According to r²SCAN+SOC, the (0 1 0) surface plane of WRh₅ [Amm2, #38] (slab thickness = 8.2 Å) has a work function of 4.46 eV.
At the PBEsol level, the (0 1 0) surface plane of Cr₄N [Fdd2, #43] (slab thickness = 9.2 Å) shows a work function of 3.83 eV.
At the PBEsol level, the (1 1 0) surface plane of Ti₂Pd₃Ag [P4/mmm, #123] (slab thickness = 8.0 Å) shows a work function of 4.40 eV.
At the SCAN level, a freestanding sheet of HfSe₅ [Cmcm, #63] (2-layer) shows a work function of 5.09 eV.
At the HSE06 level, the (0 1 0) surface plane of La₂PdNiCu [P2₁/m, #11] (slab thickness = 8.3 Å) shows a work function of 2.81 eV.
At the r²SCAN+D3(BJ) level, the (1 1 0) surface plane of Hf₄CuZn₃ [P4/mmm, #123] (slab thickness = 6.8 Å) shows a work function of 4.30 eV.
According to HISS, the (0 0 1) surface plane of BaPt₄B₄ [I4/m, #87] (slab thickness = 7.0 Å) (remark: doubtful: the cells may differ in a second way, such as a distortion that only some of them made, so their differences needn't come from the stated change) has a work function of 3.71 eV.
According to rev-vdW-DF2, a freestanding sheet of VSn₂Se₆ [P-31m, #162] (2-layer) has a work function of 5.89 eV.